Within r2SCAN+rVV10, KHS4 [P-1, triclinic] is found to have an energy of formation of -0.4 eV per atom.
Within DFT (r2SCAN), Ni2La5Ge [I4/mcm, tetragonal] is found to have an energy of formation of -0.4 eV per atom.
VZrO4F [C2/m, monoclinic] was studied in DFT (r2SCAN), where its energy of formation equals -3.2 eV per atom.
Within DFT (r2SCAN), Ni8MnMg3 [R3m, rhombohedral] is found to have an energy of formation of -0.2 eV per atom.
Rb3Mg2MnCl9 [P-3m1] was studied in r2SCAN+U+rVV10, where its energy of formation equals -2.1 eV per atom.
Within r2SCAN+rVV10, C24H30Ho2O18P6 [P-1, triclinic] is found to have an energy of formation of -0.9 eV per atom.
Within DFT (r2SCAN), aluminium oxide (Al2O3) [C2/m, monoclinic] is found to have an energy of formation of -3.2 eV per atom. Experiment gives Al2O3 (α (corundum), R-3c) a formation enthalpy of -1669.8 kJ/mol (298 K).
V4TiHf [F-43m, cubic] was studied in DFT (r2SCAN), where its energy of formation equals 0.1 eV per atom.
Within r2SCAN+U, V3O5F [P-1, triclinic] is found to have an energy of formation of -2.6 eV per atom.
GaNiNb6 [Pm-3, cubic] was studied in DFT (r2SCAN), where its energy of formation equals -0.1 eV per atom.
AuZrGe2 [I4/mmm, tetragonal] was studied in DFT (r2SCAN), where its energy of formation equals -0.4 eV per atom.
Within DFT (r2SCAN), Ir3Ga7 [Im-3m] is found to have an energy of formation of -0.4 eV per atom.
C32H28Cl2CuN4O2 [P-1, triclinic] was studied in r2SCAN+rVV10, where its energy of formation equals -0.1 eV per atom.
Al6AuRu5 [Immm, orthorhombic] was studied in DFT (r2SCAN), where its energy of formation equals -0.7 eV per atom.
Within DFT (r2SCAN), TaOsTlO6 [Cm, monoclinic] is found to have an energy of formation of -1.8 eV per atom.
TiAg3LiSe4 [P-43m, cubic] was studied in r2SCAN+rVV10, where its energy of formation equals -0.7 eV per atom.
YAgTl2Cl6 [P21/c, monoclinic] was studied in r2SCAN+rVV10, where its energy of formation equals -1.7 eV per atom.
Pb2BaTlCl8 [Pmmm, orthorhombic] was studied in r2SCAN+rVV10, where its energy of formation equals -1.7 eV per atom.
Pu2ZnBa3O9 [P-3m1, trigonal] was studied in DFT (r2SCAN), where its energy of formation equals -2.9 eV per atom.
Within DFT (r2SCAN), Al3Hf5 [P63/mcm, hexagonal] is found to have an energy of formation of -0.3 eV per atom.
Within DFT (r2SCAN), AlEuTeO6 [P312, trigonal] is found to have an energy of formation of -2.4 eV per atom.
Within DFT (r2SCAN), In2Zn2MgSr [P-3m1, trigonal] is found to have an energy of formation of -0.3 eV per atom.
Within r2SCAN+rVV10, ErHCl [R-3m] is found to have an energy of formation of -1.7 eV per atom.
Within DFT (r2SCAN), PtNp [Cmcm, orthorhombic] is found to have an energy of formation of -1.1 eV per atom.
Within DFT (r2SCAN), UAcLiO5 [C2/c, monoclinic] is found to have an energy of formation of -3.3 eV per atom.
Within r2SCAN+rVV10, C9H8CuN4O3 [P-1, triclinic] is found to have an energy of formation of -0.1 eV per atom.
K2Fe(AsO4)2 [P-3] was studied in r2SCAN+U, where its energy of formation equals -1.6 eV per atom.
Cu3TiF8 [P1] was studied in r2SCAN+U, where its energy of formation equals -2.4 eV per atom.
Within DFT (r2SCAN), Ba3CeHf2O9 [P-3m1] is found to have an energy of formation of -3.6 eV per atom.
Mg3RhPt2In3 [P-62m] was studied in DFT (r2SCAN), where its energy of formation equals -0.6 eV per atom.
La3Cd2Sb3O14 [R-3m] was studied in DFT (r2SCAN), where its energy of formation equals -2.4 eV per atom.
C3H9AlCl3P [P21/m, monoclinic] was studied in r2SCAN+rVV10, where its energy of formation equals -0.6 eV per atom.